{"compound": "amorphous In-Ga oxide (In:Ga = 1:1)", "system": "Ga atom (neighbours O at 1.84 and 1.92 Å; H at 1.63 Å; nearest metal In at 2.88 Å; 1.63 Å from the defect) with the most spin in its sphere at an O vacancy holding one H (charge 0; as H on metal; the missing O was bonded to 3 In and 1 Ga; nearest metals Ga at 1.7 Å, In at 2.2 Å, In at 2.7 Å, In at 2.8 Å and Ga at 3.5 Å)", "method": "HSE06 on r2SCAN geometries", "remark": "a learned potential made the glass; this form is never the stable one in HSE06", "net s spin on the atom (in its PAW sphere) [electrons]": 0.113, "net p spin on the atom (in its PAW sphere) [electrons]": 0.121, "net d spin on the atom (in its PAW sphere) [electrons]": 0.009}
{"compound": "amorphous InGaZnO_x (In/Ga/Zn molar ratio 10/1/1)", "system": "In atom (neighbours O at 2.11, 2.18, 2.28, 2.31, 2.35, 2.43 and 2.58 Å; nearest metal In at 3.03 Å; 4.6 Å from the defect) at an O vacancy (charge +1; the missing O was bonded to 2 In and 1 Ga; nearest metals In at 1.8 Å, In at 2.2 Å, Ga at 2.8 Å, In at 3.2 Å and In at 3.5 Å)", "method": "HSE06 on r2SCAN geometries", "remark": "a learned potential made the glass; it may ionize in a larger cell; this form is never the stable one in HSE06", "net s spin on the atom (in its PAW sphere) [electrons]": 0.002, "net p spin on the atom (in its PAW sphere) [electrons]": 0.000, "net d spin on the atom (in its PAW sphere) [electrons]": 0.000}